First-principles data

Ni₄AgAuSn₈ in C2/m by MACE-MPA-0 (machine-learned potential) → bulk modulus 80 GPa
CuGaOS in P2₁/c by SevenNet-0 (machine-learned potential) (remark: doubtful: it relaxed to a cell whose proportions differ from the given one's by over 8%) → bulk modulus 27 GPa
AgCd₂GaSe₄ in I4̄2m by MACE-MPA-0 (machine-learned potential) → bulk modulus 42 GPa
CdInAsS in R3m by PBEsol → bulk modulus 57 GPa
MgLaNi₂Si₂ in P3̄m1 by PBEsol → bulk modulus 110 GPa
MgYScAl in F4̄3m by PBEsol → bulk modulus 62 GPa
Ti₂IrCo₂PtAl₂ in P4̄m2 by PBEsol → bulk modulus 203 GPa
Ag7AuAl2Sb in Cm by PBEsol → bulk modulus 110 GPa
La₄O in Pm3̄m by SevenNet-l3i5 (machine-learned potential) → bulk modulus 52 GPa
Ti₄TaNbP₂ in Amm2 by PBEsol → bulk modulus 182 GPa
Co2AgAl3 in P4/mmm by SevenNet-l3i5 (machine-learned potential) → bulk modulus 118 GPa
La₃PtTe₂ in I4/mmm by PBEsol → bulk modulus 63 GPa
GaAl₂As₃ in Pm by GFN1-xTB (tight binding) → bulk modulus 63 GPa
Na₂InGaS₄ in I4̄ by PBEsol → bulk modulus 32 GPa
BaRh₂In₅ in Immm by PET-OMAD-S (machine-learned potential) → bulk modulus 60 GPa
CaLaPdCu in Pm by r²SCAN → bulk modulus 53 GPa
PdAgF₄ in C2/m by PBEsol → bulk modulus 68 GPa
ZrAl2Si in I4/mmm by PET-OMat-S (machine-learned potential) → bulk modulus 113 GPa
CuAg₃Ge₄P₄S₄ in R3m by PBEsol → bulk modulus 76 GPa
HfTiZnN in Cmcm by PET-OMAD-S (machine-learned potential) → bulk modulus 148 GPa
In₃GaAsSb₃ in R3m by PBEsol → bulk modulus 47 GPa
HfPt5Pb2 in I4/mmm by PBEsol → bulk modulus 172 GPa
Ta₄TiC₅ in Immm by MACE-MPA-0 (machine-learned potential) → bulk modulus 352 GPa
Ba₄Bi₇Sb in P2/m by PBEsol → bulk modulus 42 GPa